Calculated properties

Formula  Symmetry  Case  Method  Remark  Result
HfZr2VN4  #5  spins alternating (110) planes  r2SCAN+rVV10  doubtful: it includes the strain energy of another functional's geometry  ΔE with respect to the FM-initialized state -36.72 meV per V atom
TaAg8  #139  -  EAM (force field)  without LO-TO splitting  highest phonon wavenumber at q = 0 (without LO–TO splitting) 153 cm-1
Au2InSn  #8  -  DFT (r2SCAN)  doubtful  relative energy E_rel (reference: R3m ordering) 21.54 meV per atom
CIN  Pmmn  at 1.5 GPa  HSE06+D3  -  calculated direct band gap 5.040 eV; m_h* (harmonic average over directions) 0.923 mₑ
Sr3NiAs2O9  #164  -  PBEsol+DMFT  -  calculated E_gap 1.2 eV
Co  Cmcm  no spin  hybrid DFT (HSE06)  doubtful: it includes the strain energy of another functional's geometry  total energy with respect to the ferromagnetically initialised solution 1299 meV per Co atom
IrPtGe2Si2  R-3m  -1.2% biaxial strain in the (0001) plane  DFT-PBEsol  -  calculated E_gap 0.0 eV
MoSeTe  P3m1  -  hybrid DFT (HSE06)  -  calculated E_gap 0.0 eV
CrMn2I6  #12  +0.5% biaxial strain in the (001) plane  BEEF-vdW  -  atomic volume 37 Å³ per atom
Fe2Pt3Ni2  #8  -2% biaxial strain in the (010) plane  DFT-PBEsol  -  N(E) within ~0.2 eV of E_F 1.027 states/eV per atom; spin polarization near the Fermi level -44.87 %; highest spin moment of any atom 2.873 Bohr magnetons; E_strain 14.31 meV per atom; avg. in-plane stress (+ = tension) -8.414 GPa
SrRuO3  Imma  +1% biaxial strain in the (010) plane  DFT (r2SCAN)  -  first-shell Ru bond distance (max.) 2.011 angstrom; out-of-plane strain ε_⊥ for the (010) orientation -0.623 %
Cu2Al5  R-3m  -1.6% biaxial strain in the (0001) plane  SevenNet-l3i5 (machine-learned potential)  -  atomic volume 15 Å³ per atom
TiNiZn5  P4/mmm  +1.6% biaxial strain in the (001) plane  DFT (r2SCAN)  doubtful  E_strain 1.358 meV per atom
RhNiCu3Al5  P4mm  -  hybrid DFT (HSE06)  without LO-TO splitting  highest phonon wavenumber at q = 0 (without LO–TO splitting) 368 cm-1
In3AsSb2  #164  +1.6% uniaxial strain along [0001], other dimensions held  DFT (r2SCAN)  -  average nearest-neighbor distance 2.955 angstrom; distance from antimony to the closest atom in its first coordination shell 3.016 angstrom; first-shell Sb bond distance (max.) 3.125 angstrom
Cu2AlBO4  #82  -  DFT (r2SCAN)  doubtful  m_h* (harmonic average over directions) 4.977 mₑ
VRuPdSi3  #25  -  MACE-MPA-0 (machine-learned potential)  -  formation energy -0.3 eV/atom
Pb3ZrTi2O9  #6  +2.4% uniaxial strain along [001], other dimensions held  mBJ  -  calculated direct band gap 2.877 eV
Cu2Cr3TaS8  #166  -  r2SCAN+rVV10  not the ground state  net magnetization 0.6 μ_B/atom
Ba2ZrGeO6  #139  -  HSE12  -  calculated E_gap 6.2 eV
germanium selenide  #216  at 2 GPa  r2SCAN+rVV10  -  N(E) within ~0.2 eV of E_F 0.237 states/eV per atom; average electron speed at the Fermi level 4.433 10⁵ m/s; H − H_B1 439.6 meV per atom
BaPbO2  P4/mmm  -  MACE-MPA-0 (machine-learned potential)  -  atomic volume 20 Å³ per atom
LaFCl2  R3m  +0.5% uniaxial strain along [1-100]  vdW-DF2  -  m_h* (harmonic average over directions) 1.171 mₑ; E_strain 0.111 meV per atom; uniaxial stress σ (positive in tension) 0.340 GPa
Fe4CoNi3  P4/mmm  -  EAM (force field)  without LO-TO splitting  highest phonon wavenumber at q = 0 (without LO–TO splitting) 297 cm-1
W2MoSi2  P4/mbm  -  DFT (r2SCAN)  -  calculated density 12.09 g/cm3; average nearest-neighbor distance 2.509 angstrom; lattice constant a 6.551 angstrom; length of lattice vector c 3.327 angstrom; average distance from the W site to its 6 nearest neighbors 2.546 angstrom
magnesium indium selenide  #97  at 4 GPa  hybrid DFT (HSE06)  -  calculated E_gap 0.6 eV
ZrSn2S4Se2  #12  +1.5% biaxial strain in the (001) plane  r2SCAN0  -  calculated E_gap 2.0 eV
SrMoCO2  #123  -  DFT (r2SCAN)  -  atomic volume 13 Å³ per atom
ZrSc5Ru8In2  #10  -  DFT (r2SCAN)  -  N(E) within ~0.4 eV of E_F 0.742 states/eV per atom; Hill shear modulus 72.79 GPa; Young's modulus (Voigt–Reuss–Hill average) 190.3 GPa; VRH Poisson's ratio 0.307; longitudinal sound speed in the polycrystalline material 5.531 km/s; transverse sound velocity v_t of the polycrystalline aggregate 2.916 km/s
Sr2NiAu  #194  -  DFT-PBEsol  without LO-TO splitting  highest phonon wavenumber at q = 0 (without LO–TO splitting) 197 cm-1
titanium orthosilicate  #65  -  AM05  -  m_e* 0.80 mₑ
C6H28N6S6Pb2  P-1  -  MACE-MPA-0 (machine-learned potential)  without LO-TO splitting  highest phonon wavenumber at q = 0 (without LO–TO splitting) 3324 cm-1